First-principles data

Formula; Space group; Case; Method; Remark; Result
bare Al(100); -; recoil ejection of Al from the surface, kick along the outward normal to the Al atom, which has 8 Al-Al bonds to the surface and is outermost, 1.27 nm² cell at 0 K, one trajectory after a recoil of 4.473 eV; r²SCAN molecular dynamics; -; "magnetization integrated over the atomic spheres of the Al at 9.34 fs 0.00 Bohr magnetons; magnetization integrated over the atomic spheres of the Al at 19.43 fs 0.00 Bohr magnetons; magnetization integrated over the atomic spheres of the Al at 28.42 fs 0.00 Bohr magnetons; magnetization integrated over the atomic spheres of the Al at 40.16 fs 0.00 Bohr magnetons; magnetization integrated over the atomic spheres of the Al at 53.35 fs 0.00 Bohr magnetons; magnetization integrated over the atomic spheres of the Al at 65.9 fs 0.00 Bohr magnetons"
TiN (100), bare; -; "WCl5 adsorbed on a full inhibitor layer of butanethiol (bound by BuSH → C4H9S* + ½ H2; 5.6 per nm²), less one molecule per cell,, 1.78 nm² supercell"; transition-state theory on optB88-vdW//r²SCAN+rVV10; "not checked against measurements; its electronic state is in doubt; the reference layer relaxed to a lower form; with estimated vibrations"; "activation energy for molecular desorption from the Arrhenius equation at 400 °C 0.79 eV; log10 k_des (k_des in s⁻¹) for desorption of the intact molecule at 250 °C 9.3; log10 k_des (k_des in s⁻¹) for desorption of the intact molecule at 400 °C 11.1; log10 k_des (k_des in s⁻¹) for desorption of the intact molecule at 550 °C 12.1"
Al3Zr4; P6/mmm; 0.2 at% Zr above stoichiometry; RPBE + transition-state theory with r²SCAN vibrations; "the same calculation in r2SCAN missed its lab check on diffusion in compounds; leaves out a mechanism that could be faster; a lower path may exist"; "Ea(Zr, ∥ c, 300 °C) for net transport, non-tracer 2.90 eV; log10 D_Zr (cm²/s) at 100 °C, ∥ c, net transport, not tracer -39.3; log10 D_Zr (cm²/s) at 300 °C, ∥ c, net transport, not tracer -25.6; log10 D_Zr (cm²/s) at 400 °C, ∥ c, net transport, not tracer -21.8"
hydroxylated (101) surface of α-cristobalite SiO2, 4.9 OH nm⁻², all single silanols; -; "reaction O-AlMe2* + H2O + H2O → O-AlMe(OH)* + CH4 + H2O (co-reactant's ligand exchange; following O-H* + AlMe3 → O-AlMe2* + CH4; the grafted Al is bonded to one O and one OH of the surface), 1.63 nm² surface cell"; r²SCAN+rVV10; "this method missed its lab check on barriers; other bonds change too"; activation barrier from the adsorbed state 0.62 eV
reaction Mo(N(CH3)2)4* + H* → Mo(N(CH3)2)3* + HN(CH3)2* on Mo(110); -; -; harmonic transition-state theory on RPBE//rev-vdW-DF2; -; "log10 of the forward rate constant in site⁻¹ s⁻¹ at 200 °C and unit coverages -1.0; log10 of the forward rate constant in site⁻¹ s⁻¹ at 300 °C and unit coverages 1.5; log10 of the forward rate constant in site⁻¹ s⁻¹ at 400 °C and unit coverages 3.2; log10 of the site-normalized backward rate constant in s⁻¹ at unit coverages, 300 °C -12.9"
breakup of free ZrO(OH)⁺ into the OH⁺ fragment ion and its neutral partner ZrO; -; -; ωB97M-V//ωB97X-D3(BJ); "not checked against measurements; a ground state's spin is unsure; spin-contaminated"; dissociation energy (T = 0 K) 11.47 eV
dissociation of adsorbed CF4 into adsorbed CF3 and F on Ru(0001); -; -; optB88-vdW//rev-vdW-DF2; the same calculation in rev-vdW-DF2 missed its lab check; "intrinsic activation energy of the surface step, from the adsorbed reactant 1.54 eV; transition-state energy relative to the gas-phase reactant 1.33 eV"
O-covered Ge(100) at 1.6 O atoms/nm², starting from the clean p(2×2) buckled-dimer surface; -; removal of one surface atom as Ge(g), 1.28 nm² surface cell; HSE06//r²SCAN+rVV10; "not checked against measurements; a rebuilt layer, which a real surface needn't reach; an upper bound"; ΔE_removal at the most favorable site found, with any ligands drawn from the surface 4.97 eV
gaseous GaCl2(Me-amd); -; Me-amd: N,N'-dimethylacetamidinato; PBE0-D3(BJ); -; "d(Ga-Cl), centre to ligand 2.142 Å; smallest Ga-N interatomic distance, central atom to ligand 1.962 Å; maximum Ga-N distance between the central atom and its ligands 1.965 Å; intrinsic atomic orbital (IAO) charge of the central Ga atom 0.87 e; Bader charge of the central Ga atom 1.71 e"
bare α-Al2O3(0001); -; "O atom (in CHO2; bonded to C, and to Al of the surface) of reacted HCOOH (split into CHO2 (on Al) and H (on O)), coverage 0.73 per nm²"; HSE06 ΔSCF on r²SCAN+rVV10 geometries; "not checked against measurements; other products may be lower"; O 1s XPS chemical shift referenced to the O atom bonded to C in the free HCOOH molecule -1.65 eV
gas-phase ion-pair formation e⁻ + Ir(allyl)(CO)2 → Ir(allyl)(CO)⁻ + CO⁺ + e⁻; -; -; PBE0-D3(BJ)//ωB97X-D3(BJ); not checked against measurements; thermochemical onset at 0 K 15.44 eV
V_In with 2 added H near the a-Al2O3/a-In3GaZn2O8 interface; -; at a depth of 2.3 Å in amorphous In3GaZn2O8 from interface 1; r²SCAN; "one site in one model; includes a wider rearrangement of the stack; not checked against measurements"; "EB (bound if positive) relative to 2 separate interstitial H atoms at 5.3 Å in a-In3GaZn2O8, for EF = E_VBM(a-In3GaZn2O8) -0.52 eV; binding energy, positive = bound, referenced to 2 separate H interstitial atoms 5.3 Å into the amorphous In3GaZn2O8, at EF = EC(a-In3GaZn2O8) 1.17 eV"
monoclinic hafnium oxide; P21/c; defect pair of a C-on-O substitution and the O vacancy, charge +1, spin 1/2, on the O site with 4 Hf at a mean 2.20 Å and the O site with 3 Hf at a mean 2.08 Å, about C1 symmetry, nucleus: O with 3 Hf at 2.01 to 2.17 Å, 3.03 Å from the atom with the most spin; r²SCAN on HSE06 geometries; this charge is never the stable one; "e²qQ/h for ¹⁷O 0.75 MHz; Voronoi spin population of the atom 0.023 electrons"
gas-phase dissociative electron attachment e⁻ + TiCl3(SMe) → TiCl2(SMe)⁻ + Cl; -; -; ωB97M-V//ωB97X-D3(BJ); "not checked against measurements; unsure, as CCSD(T) disagrees"; thermochemical onset at 0 K 1.85 eV
strontium-doped Hf0.5Zr0.5O2 in the polar Pca2_1 phase, Sr on 3.12% of cation sites with compensating V_O on 1.56% of O sites; -; (111) film, 0% biaxial strain, Zr16Hf15SrO63 SQS cell, single domain, axis 1 = long axis, axis 3 ∥ P (fluorite reference); GGA-PBEsol; not checked against measurements; "elastic constant C44 83 GPa; elastic constant C55 80 GPa; elastic constant C66 113 GPa"
V_O–N complex near the a-Al2O3/a-InGaZn4O7 interface; -; at a depth of 2.2 Å in amorphous InGaZn4O7 from interface 1; r²SCAN; "one site in one model; a metastable level in HSE06; the glass itself may hold the carrier; the same calculation in HSE06 missed its lab check"; defect level (+1/0) above EV of a-InGaZn4O7 0.07 eV